Crystal & Symmetry & Theory & Remark & Result \\
\hline
SnCdNa$_{2}$Te$_{4}$ & I$\bar{4}$ & HISS+SOC & - & volume 38.2 A^3/atom \\
LaF2Cl & R-3m & DFT-LDA & - & calculated energy gap 4.55 eV \\
InTlCs$_{2}$I$_{4}$ & P2/m & DFT-LDA & without LO-TO splitting & highest phonon wavenumber at q = 0 (without LO–TO splitting) 78 cm^-1 \\
ZrCdNa$_{2}$O$_{4}$ & I$\bar{4}$ & HSE & - & volume 16.2 A^3/atom \\